First-principles data

## the gas-phase reaction Si(CH3)3(N(CH3)2) + HOSiH2OSiH2OH → Si(CH3)3(OSiH2OSiH2OH) + HN(CH3)2, second reactant: a molecular model of a pair of neighbouring silanols; surface modeled: silica
PW6B95-D3(BJ)//ωB97X-D3(BJ) results
remark: not checked against measurements; a proton relay through the neighboring OH wasn't searched, and can be far lower; part of the path wasn't followed, so the barrier may be higher
singlet TS enthalpy relative to isolated reactants (T = 298 K): 21.6 kJ/mol

## gaseous GaCl(OH), name: chloro(hydroxo)gallium
ωB97M-V//ωB97X-D3(BJ) results
Ga 4s character of the vertically ionized orbital: 42 %
Cl 3p character of the vertically ionized orbital: 19 %
Ga 4p character of the vertically ionized orbital: 16 %
O 2p character of the vertically ionized orbital: 16 %
weight of the vertical-ionisation hole orbital outside the span of the occupied free-atom shells: 7 %
root-mean-square radius of the orbital emptied on vertical ionisation: 1.8 Å

## the reaction (Cp)* → cyclo[CCHCHCHCH]* + H* on Ru/Si-terminated CsCl-type RuSi(110)
r2SCAN+rVV10//rev-vdW-DF2 results
remark: the same calculation in rev-vdW-DF2 missed its lab check; the barrier may be too low, as DFT didn't follow the whole path
activation energy from the adsorbed reactant: 1.17 eV

## tungsten disilicide (#139), vacancy-mediated migration of Ta, on W's site, paired with a vacancy of W, rich limits set by the pure elements or spontaneous vacancies, ignoring other compounds
PBEsol on r2SCAN geometries results
remark: the same calculation in r2SCAN missed its lab check; may not be converged with the cell's size; a structure wasn't relaxed in its final electronic state; an upper bound; diffusion in real samples may be far faster
Q with thermal equilibrium vacancies (W-rich limit): 10.09 eV
Q with thermal equilibrium vacancies (Si-rich limit): 8.75 eV

## a-HfO2 (6.7 OH/nm²), reaction [C6H5N]H* + HfCp(NMe2)3 → [C6H5N]Hf(C5H5)(NMe2)2* + HNMe2 (HfCp(NMe2)3 = (cyclopentadienyl)tris(dimethylamido)hafnium) at a full inhibitor layer of aniline (bound by aniline + OH* → C6H6N* + H2O; 4.2 per nm²), less one molecule per cell,, 1.19 nm² cell, gas at 10 Pa
transition-state theory on rev-vdW-DF2//r2SCAN+rVV10 results
remark: not checked against measurements; an unconfirmed saddle; one patch of a glass that a learned potential made; the separated products may be too high; with estimated vibrations
base-10 logarithm of the per-site net rate in s⁻¹ at 150 °C, assuming no competing reactions: -21.4
base-10 logarithm of the per-site net rate in s⁻¹ at 250 °C, assuming no competing reactions: -18.7
base-10 logarithm of the per-site net rate in s⁻¹ at 350 °C, assuming no competing reactions: -16.9

## uncovered (0001) face of ruthenium, band of the antisymmetric Mo-O stretch of O bonded to Mo and Ru (one mode per cell) at the reacting site after the step MoO2Cl2 → MoO2Cl* + Cl*, 1.0 nm² cell
r2SCAN+rVV10 results
remark: not checked against measurements; the product may have lower forms
IR intensity per cell with the field normal to the surface: 0.0 km/mol

## adsorbed SiHOCH3 on Si-terminated NbSi2(10-12)
rev-vdW-DF2 results
remark: the surface itself rearranges
d_Si–H of the adsorbed species: 1.62 Å

## amorphous In-Zn mixed oxide with a molar In-to-Zn ratio of 1:2, Zn atom (bonded to 4 O; 2.57 Å from the defect) at interstitial H (charge +1; as a hydroxyl; nearest metals Zn at 2.5 Å, Zn at 2.6 Å, In at 2.6 Å, In at 2.6 Å and Zn at 2.8 Å)
LAK on r2SCAN geometries results
remark: such values missed their lab check; a learned potential made the glass
nuclear quadrupole coupling constant C_Q of ⁶⁷Zn: 26.0 MHz

## wurtzite AlN with Y on 25% of the cation sites, stress-free, one quasi-random Al36Y12N48 cell
DFT-r2SCAN results
remark: not checked against measurements
unit-cell edge length a: 3.288 Å
cell length c: 5.130 Å

## gas-phase reaction BMe(NH2)2 → BMe(NH2) + NH2
PBE0-D3(BJ) results
B-L bond length in the reactant (L = leaving ligand, bound through N): 1.416 Å
total Wiberg-Mayer bond order to the dissociating ligand: 1.23
relaxed force constant (1/compliance constant) of the scissile bond: 585 N/m
total Bader charge of the departing ligand in the reactant complex: -0.75 e
bond snapping energy (electronic, unrelaxed fragments): 553 kJ/mol

## β-Si3N4(0001) with 6.0 NH2 and 6.0 NH per nm², band of the antisymmetric Si-N stretch of NH bonded to two Si (mixed with the bend of NH bonded to two Si; one mode per cell) at the reacting site after the step N-H* + Hf(NMe2)4 → N-Hf(NMe2)3* + HNMe2, 1.5 nm² cell
rev-vdW-DF2 results
remark: not checked against measurements; the product may have lower forms
IR intensity per cell with the field normal to the surface: 1.2 km/mol

## TaC (Fm-3m), Co migration by the vacancy mechanism, on Ta's site, paired with a vacancy of Ta, rich limits set by the pure elements or spontaneous vacancies, ignoring other compounds
PBEsol on r2SCAN geometries results
remark: the same calculation in r2SCAN missed its lab check; diffusion in real samples may be far faster
Q with thermal equilibrium vacancies (Ta-rich limit): 7.43 eV
Q with thermal equilibrium vacancies (C-rich limit): 7.00 eV

## gaseous SiHClBrI, name: bromochloroiodosilane
r2SCAN-D4//ωB97X-D3(BJ) results
ionization energy (adiabatic): 9.57 eV

## cobalt (#194), cleavage fracture on a (0001) plane decorated with Ga_Co substitutional defects, 4.78 Ga per nm² or 1 per 4 primitive cells of the plane, neutral cell, cut between atomic planes 1.98 Å apart
DFT-PBEsol results
remark: this method missed its lab check
change in relaxed ideal work of fracture per Ga atom (energy at the new surface minus that in the bulk, negative if embrittling): -0.95 eV
relaxed (W_sep − W_sep,pure)/W_sep,pure: -14.4 %

## 5-atom cobalt cluster supported on monolayer HfS2 in the 1T phase, unreacted with the surface
r2SCAN+rVV10 results
remark: this method missed its lab check; rests on an intact structure that is metastable against reacting with the surface; the flat form isn't level
energy of the heaped or upright form less the flat-lying form: 0.40 eV

## palladium monosilicide (#62), hop of a host Pd atom into an adjacent Pd vacancy, 2.91 Å jump with fractional vector -0.01, -0.5, -0.38
DFT-r2SCAN results
remark: not checked against measurements
migration barrier: 1.59 eV

## an isolated pair of neutral Sr and Hg atoms, lowest electronic state found, relative to the separate atoms
scalar-relativistic ωB97M-V results
remark: not checked against measurements
interaction energy ΔE_int at 2.4 Å: 2.461 eV
interaction energy ΔE_int at 2.6 Å: 1.338 eV
interaction energy ΔE_int at 2.8 Å: 0.694 eV
interaction energy ΔE_int at 3 Å: 0.329 eV
interaction energy ΔE_int at 3.25 Å: 0.093 eV
interaction energy ΔE_int at 3.5 Å: -0.015 eV

## La on Hf's site in a stack of amorphous HfO2 between Pt(111) electrodes, 8.9 Å from the electrode's outer plane at interface 2, in the amorphous HfO2, at a site bonded to 7 O, 9.9×10¹³ per cm²
DFT-HSE06 results
remark: one site in one model; includes a wider rearrangement of the stack; run without spin; a hybrid's energy for a metal is a doubtful reference; not checked against measurements
formation energy E_form at the metal electrode's Fermi level (chemical potentials from dhcp La and hcp Hf): 0.01 eV

## oxygen vacancy near the a-HfO2/a-InGaZn4O7 interface, 6.7 Å into the amorphous InGaZn4O7 from interface 1, at a site bonded to 2 Ga + 1 Zn, Fermi level at the VBM of amorphous InGaZn4O7, against O2 molecules
DFT-r2SCAN results
remark: one site in one model; not converged with the cell's size; a lower structure may be missing; not checked against measurements
defect formation energy in charge state +2: -0.20 eV

## reaction Ir(hfac)* → Ir(CF3C(O)CC(CF3)O)* + H* on Ir(211), hfac: hexafluoroacetylacetonate
harmonic transition-state theory on optB88-vdW//rev-vdW-DF2 results
remark: the same calculation in rev-vdW-DF2 missed its lab check on barriers
log10 of the rate constant of the forward reaction in s⁻¹ at 200 °C: 7.3
log10 of the rate constant of the forward reaction in s⁻¹ at 300 °C: 8.4
log10 of the rate constant of the forward reaction in s⁻¹ at 400 °C: 9.2
log10 kb (s⁻¹ per site, unit coverages) at 300 °C: 5.1

## 2-atom Ni cluster supported on α-cristobalite SiO2(101) with a single-silanol density of 4.9 nm⁻², unreacted with the surface
HSE06+D3(BJ)//r2SCAN+rVV10 results
remark: the same calculation in r2SCAN+rVV10 missed its lab check; may include a change of the surface itself; rests on an intact structure that is metastable against reacting with the surface
energy of the heaped or upright form less the flat-lying form: -0.05 eV

## otherwise bare amorphous InGaZnO4 slab carrying 6.0 adsorbed HF per nm², removal of one surface atom as InF3(g), 1.16 nm² cell
HSE06//r2SCAN+rVV10 results
remark: not checked against measurements; a rebuilt layer, which a real surface needn't reach; an upper bound; one patch of a glass that a learned potential made
energy cost of removal at the easiest site found, with any ligands abstracted from the surface: 3.83 eV

## dissociative ionization of gaseous GaF2(NH2) to GaF2⁺ + NH2 + 2e⁻ by electron impact
B2GP-PLYP-D3(BJ)//ωB97X-D3(BJ) results
remark: not checked against measurements
thermochemical threshold Eth(0 K): 12.95 eV

## B-tantala, H substituting for O, on the 8f site with 2 Ta neighbours at a mean 1.92 Å
DFT-HSE06 results
remark: this method missed its lab check on levels
ZPL position for hole capture by a center of charge 0: 4.42 eV
reorganisation energy λ for hole capture by a centre of charge 0: 0.79 eV
mean phonon energy of the q → q + 1 hole-capture transition with q = 0: 95 meV
lower bound on the Huang–Rhys factor S for hole capture in charge state 0: 8.3
classical energy barrier for hole capture by multiphonon emission at charge 0: 4.14 eV
peak emission energy Eem for hole capture at charge 0 (if radiative): 3.63 eV

## monoclinic ZrO2 (P21/c), F on O's site next to N on O's site, in its lowest form at each charge
DFT-r2SCAN results
remark: not checked against measurements
lowest eigenvalue of the elastic dipole tensor in charge state 0 (positive for lattice expansion): 0.1 eV
intermediate principal elastic dipole component, charge 0 (sign convention: positive = expansive): 2.1 eV
elastic dipole tensor, max. principal value (q = 0, > 0 for expansion): 5.1 eV

## H atom elimination from SnH3(NCO) upon gas-phase electron capture to leave the SnH2(NCO)⁻ anion
B2GP-PLYP-D3(BJ)//ωB97X-D3(BJ) results
remark: not checked against measurements
thermochemical threshold Eth(0 K): 0.40 eV

## zincite (zinc oxide), N-Zn pair (N_O–Zn_i), charge +2, spin 1/2, about C1 symmetry, nucleus: Zn with 3 O at 1.85 to 2.20 Å, 1 N at 1.97 Å and 2 Zn at 2.48 to 2.67 Å, 1.97 Å from the atom with the most spin
PBEsol on HSE06 geometries results
remark: the sign means little, as η is near 1
quadrupole coupling constant of ⁶⁷Zn: 35.3 MHz

## anatase titanium dioxide (#141), Fe substituting for Ti, charge -1, spin 5/2, about D2d symmetry, nucleus: Ti with 6 O at 1.87 to 1.99 Å, 3.75 Å from the atom with the most spin, mean of 4 alike
DD-PBE0 on HSE06 geometries results
net unpaired spin inside the atomic Voronoi polyhedron: 0.025 electrons

## first intermediate in the wet etching of silicon nitride by HF2⁻(aq), modeled as Si-N bond breaking in the Si(NH2)2F-NHSiH3 cluster, 2 further explicit waters, etchant at 1 mol/L, associative path; at this point: adduct
B3LYP-D4/C-PCM results
Si–N distance to the leaving group: 1.747 Å

## dissociation of BH2(SiH3)⁻ into BH(SiH3)⁻ and H in the gas phase
ωB97M-V//ωB97X-D3(BJ) results
remark: not checked against measurements
0 K dissociation energy: 4.10 eV

## amorphous phase of In-Ga-Zn-O with 5:1:3 cation stoichiometry, O atom (bonded to 4 In; 3.03 Å from the defect) at interstitial H (charge -1; as a hydroxyl; nearest metals Ga at 2.4 Å, Ga at 2.6 Å, Zn at 2.6 Å, In at 2.7 Å and In at 2.8 Å)
HSE06 on r2SCAN geometries results
remark: such values missed their lab check; a learned potential made the glass; it may ionize in a larger cell; metals trap two of the electrons, and in HSE06 such forms are almost never as stable as charge +1; includes a lasting rearrangement of the glass; the sign means little, as η is near 1
C_Q (e²qQ/h) of ¹⁷O: 1.39 MHz

## isolated neutral B–Os diatomic system, lowest electronic state found, spin-unrestricted
scalar-relativistic r2SCAN results
excess of α over β electrons at an interatomic distance of 1.1 Å: 1
excess of α over β electrons at an interatomic distance of 1.2 Å: 1
excess of α over β electrons at an interatomic distance of 1.3 Å: 1
excess of α over β electrons at an interatomic distance of 1.5 Å: 3